DFT results

Formula & Space group & Case & Method & Result \\
\hline
Ba2Ag2SeTeF2 & P4mm & S substituting for Se, 1 in 4 & r2SCAN meta-GGA & a-axis lattice constant 4.435 Å; unit cell dimension c 9.609 Å; mean dopant–neighbour distance over the 4 closest atoms 2.721 Å; volumetric strain based on volume per atom -0.673 % \\
CoIrTi$_{2}$ & R$\bar{3}$m & Ta$_{Ti}$ center, 1 of 16 replaced & DFT (PBEsol) & a-axis lattice constant 4.285 Å; unit cell dimension c 10.50 Å; mean dopant–neighbour distance over the 8 closest atoms 2.644 Å; volumetric strain based on volume per atom 0.711 % \\